First-principles data

BaSr2Y (space group P4/mmm) | PBEsol (remark: doubtful) | resistivity from phonons at 300 K (in the basal plane): 89.16 μΩ cm | resistivity from phonons at 300 K (along c): 161.0 μΩ cm | electron-phonon coupling constant λ: 0.370 | electrons' mean free path at 300 K: 4.594 nm